Computed values

- monoclinic ZrO2 (P21/c), C on O's site next to Mg on Zr's site, charge +1, spin 1/2, on the O site with 3 Zr at a mean 2.09 Å, about C1 symmetry, nucleus: Zr with 7 O at 2.05 to 2.30 Å, 3.0 Å from the atom with the most spin: r2SCAN on HSE06 geometries (remark: this charge is never the stable one) quadrupole coupling eQVzz/h of ⁹¹Zr -21.4 MHz, net spin on the atom (in its Voronoi cell) 0.025 electrons
- ordered Hf0.5Zr0.5O2 (Pc), Si substitutional on Hf adjacent to an O vacancy (Si_{Hf}–V_{O}), polar orthorhombic phase, Hf and Zr in alternate (001) planes, charge -1, spin 1/2, on the O site with 2 Hf and 1 Zr at a mean 2.11 Å, about C1 symmetry, nucleus: Zr with 7 O at 2.09 to 2.29 Å, 3.12 Å from the atom with the most spin: r2SCAN on HSE06 geometries quadrupole coupling eQVzz/h of ⁹¹Zr 18.5 MHz, net spin on the atom (in its Voronoi cell) 0.090 electrons